DFT results

Calculations on Cs2K2CdAs2 (R-3m) with WC yield a computed band gap of 0.71 eV.